Calculated properties

indium gallium arsenide In$_{4}$Ga$_{3}$As$_{7}$ (R3m), R3m configuration, 43% heteroatomic pairs by PBE -> energy relative to the R3m ordering with 29% unlike pairs 0.354 meV/atom
magnesium zinc oxide Mg$_{3}$Zn$_{4}$O$_{7}$ (R3m), R3m configuration, 43% heteroatomic pairs by MACE-MPA-0 (machine-learned potential) -> energy relative to the R3m ordering with 29% unlike pairs -2.873 meV/atom
Ge$_{7}$S$_{3}$Se$_{4}$ (R3m), R3m configuration, 43% heteroatomic pairs by MACE-MPA-0 (machine-learned potential) -> energy relative to the R3m ordering with 29% unlike pairs -0.055 meV/atom
Sn$_{3}$Si$_{4}$Ge$_{7}$ (R3m), R3m configuration, 14% heteroatomic pairs by PBEsol -> energy relative to the R3m ordering with 29% unlike pairs -0.467 meV/atom